DFT results

compound; space group; case; theory; remark; result
gaseous LiBr; -; name: lithium bromide; ωB97M-V without VV10//ωB97X-D3(BJ); -; dipole moment 7.16 D
Mn on the Al site at the coincidence interface between RuAl(110) and Ti-terminated TiN(111); -; one impurity atom per 1.64 nm², near-coincidence match of 13:21 surface cells, in-plane rotation 11.3°, misfit accommodated by straining TiN 1.7% and -1.2%; RPBE; "the same calculation in r2SCAN missed its lab check; an idealized interface, with no sites tried inside the TiN; the conductor would break within itself first"; Rice-Wang change in the work of separation per solute atom (negative if embrittling) (solute on the RuAl fracture surface) -0.05 eV
F in place of O at the 180° domain wall on (010) in polar orthorhombic (Pca21) HfO2; -; with the tetragonal pattern kept and the polar layers in register, charge +1, defect at (0.25, 0.25, 0.25) of the non-polar parent's cell, 4-fold O site, one defect per 53 Å² of wall, wall moving with oxygen staying in its cation tetrahedron; HSE06 on r2SCAN+rVV10 geometries; not checked against measurements; barrier for the same area of wall without the defect 0.254 eV
N2 on Si-terminated CoSi2(111); -; -; detailed balance with unit sticking on optB88-vdW//rev-vdW-DF2; the same calculation in rev-vdW-DF2 missed its lab check on binding energies; "log10 of the desorption rate constant in s⁻¹ (200 °C) 12.0; log10 of the desorption rate constant in s⁻¹ (300 °C) 12.0; log10 of the desorption rate constant in s⁻¹ (400 °C) 12.1"
Si2N2O; Cmc2_1; V_O center, q = +2; r2SCAN meta-GGA; "such values missed their lab check; the frozen core may make Si's shifts 10 to 20% too large"; "initial-state Si 2p binding-energy shift from the perfect crystal (mean over 2 atoms 2.2 Å from the defect's centre) 1.89 eV; initial-state Si 2p binding-energy shift from the perfect crystal (mean over 2 atoms 3.4 Å from the defect's centre) 1.35 eV; initial-state Si 2p binding-energy shift from the perfect crystal (mean over 2 atoms 3.7 Å from the defect's centre) 1.34 eV"
SiCl3F(a) → SiCl3(a) + F(a) on the Si-terminated (111) face of NiSi2; -; -; r2SCAN+rVV10//rev-vdW-DF2; "the same calculation in rev-vdW-DF2 missed its lab check; only an estimate, as no saddle converged"; "activation barrier from the adsorbed reactant 0.89 eV; energy of the transition state relative to the gas-phase reactant 0.48 eV"
In-Ga-Zn oxide (amorphous, 4:2:3 metal atomic ratio); -; Zn atom (bonded to 4 O at 1.87 to 2.13 Å), pristine structure from quench run 6; r2SCAN meta-GGA; "such values missed their lab check; a learned potential made the glass"; "quadrupole coupling C_Q of ⁶⁷Zn 35.6 MHz; field-gradient asymmetry η 0.64"
(0001) face of bare ruthenium; -; ordered monolayer of the alcohol C4H10O (R-OH → RO* + ½ H2, R = butyl), 3.97 × 10¹⁴ molecules/cm², 1 per cell; rev-vdW-DF2; not checked against measurements; "reaction energy per molecule (from the uncoated surface and the gas, negative if favourable) -1.05 eV; reaction energy per area (from the uncoated surface and the gas, negative if favourable) -4.2 eV/nm²; work function of the uncoated surface 5.36 eV"
gaseous MgMe2; -; name: dimethylmagnesium; CCSD(T)//ωB97X-D3(BJ); not checked against measurements; "vertical ionization energy 8.80 eV; adiabatic ionization energy 8.34 eV"
SnO2:Mo (P42/mnm, 2.08% of Sn sites, [Mo] = 5.7×10²⁰ cm⁻³); -; without spin-orbit coupling, periodic arrangement of neutral dopant atoms, undoped bulk r2SCAN cell dimensions; LAK on r2SCAN geometries; "the same calculation in HSE06 missed its lab check; other states lie between the host-like edges"; calculated change in the band gap on doping (between the host-like band edges) 0.068 eV
Os; P63/mmc; free-standing 1.78 nm thick (11-20) film, 13 atomic layers; PBEsol on rescaled r2SCAN geometries; "this method missed its lab check on elements' work functions; the relaxation wasn't fully converged"; work function 4.88 eV
interstitial H in amorphous In-Zn oxide (In:Zn = 5:1); -; 174-atom sample no. 3, Fermi level at the conduction band minimum, against ½H2; DD-PBE0; "a learned potential made the glass; not checked against measurements; includes a lasting rearrangement of the glass"; formation energy at the most stable site (charge -1, as a hydroxyl beside two trapped electrons) -1.03 eV